Calculated properties

amorphous InGaZnO4, O atom (bonded to 1 In, 1 Ga and 2 Zn at 1.85 to 2.23 Å), defect-free, quenched sample 4 by HSE06 on r2SCAN geometries (remark: such values missed their lab check; a learned potential made the glass) → quadrupole coupling C_Q of ¹⁷O 2.35 MHz